DFT results

Q: What does r2SCAN ΔSCF give for a Hf atom (bonded to 5 O at 1.98 to 2.24 Å and 2 Pt at 3.03 to 3.06 Å; 3.6 Å from the defect's centre; 3.0 Å into the monoclinic HfO2(010) from the electrode's outer plane) at C on O's site (1.3 Å outside the electrode's outer plane) in a stack of m-HfO2(010) clad between Pt(111) electrode layers (remark: atoms' shifts narrowly missed their lab check; one small model of the interface; atoms move off their sites; the oxide's binding energies are probably too high)?
A: The Hf 4f core-level shift relative to the free HfF4 molecule (solid BE from E_F, molecular BE from E_vac) is -9.02 eV.